| Formula | Case | Method | Remark | Result |
|---|---|---|---|---|
| elementary step HCpEt* → CpEt* + H* on the (211) surface of rhodium | EtCpH: 1-ethylcyclopentadiene | RPBE//rev-vdW-DF2 | - | activation barrier from the adsorbed reactant 0.64 eV; energy of the transition state relative to the gas-phase reactant -0.65 eV |
| HCO* → CO* + H* on W(110) | - | r2SCAN+rVV10//rev-vdW-DF2 | the same calculation in rev-vdW-DF2 missed its lab check | activation barrier from the adsorbed reactant 0.94 eV |
| elementary step CC(C)O* + * → CCO* + C* on Mo(110) | - | rev-vdW-DF2 | this method missed its lab check | activation barrier from the adsorbed reactant 0.70 eV |
| C$_2$H$_5$(ads) → CH$_3$CH(ads) + H(ads) on NiSi(010) (Ni/Si termination, b < a < c) | - | optB88-vdW//rev-vdW-DF2 | the same calculation in rev-vdW-DF2 missed its lab check | activation barrier from the adsorbed reactant 1.30 eV |